DFT results

At the r²SCAN on r²SCAN+rVV10 geometries level, a surface Ru atom (bonded to 9 Ru, and to Mo of the adsorbate; level with the adsorbate-free surface's top heavy atom) beside the adsorbed product of the step MoO2Cl2 → MoO2Cl* + Cl* on bare Ru(0001) surface (coverage = 0.99/nm2) (remark: the product may have lower forms) shows an atoms-in-molecules (AIM) charge on Ru in the ground state of -0.20 e and a final-state partial charge on Ru from Bader analysis, including the charge of the core hole of -0.48 e.